Calculated properties

stack of Al2O3 on GaN(0001), heterointerface 1, Ga-polar GaN(0001)/Al2O3; HISS (remark: one small model of the interface; the same calculation in HSE06 missed its lab check); valence band offset (VBM of GaN less that of amorphous Al2O3) 0.66 eV; conduction band offset (CBM of amorphous Al2O3 less that of GaN) 1.79 eV
a stack of SiO2 on Si0.5Ge0.5(001) strained to Si, interface 2; HISS (remark: one small model of the interface; the alloy is an ordered stand-in; the same calculation in HSE06 missed its lab check); valence band offset (VBM of Si0.5Ge0.5 less that of amorphous SiO2) 5.21 eV; conduction band offset (CBM of amorphous SiO2 less that of Si0.5Ge0.5) 2.35 eV
2D heterojunction of monolayer PtS2 and polar α-In2Se3-structured monolayer Ga2S3, cells: 1×1 on 1×1, strained to fit: polar layer, polar-layer dipole: away from PtS2, contact side: sixfold (CN = 6); HSE06 on r2SCAN+rVV10 geometries (remark: not checked against measurements); valence band offset (PtS2's edge minus the polar layer's) 0.591 eV; valence band edge of PtS2 relative to the vacuum below the polar layer -5.090 eV; conduction band offset (PtS2's edge minus the polar layer's) 0.464 eV; conduction band edge of PtS2 relative to the vacuum below the polar layer -2.520 eV
stack of Al2O3 on Ga-terminated GaAs(001), interface 2, the lower cation-terminated (001) face of GaAs against Al2O3; HISS (remark: one small model of the interface; the same calculation in HSE06 missed its lab check); valence band offset (VBM of GaAs less that of amorphous Al2O3) 3.26 eV; conduction band offset (CBM of amorphous Al2O3 less that of GaAs) 1.63 eV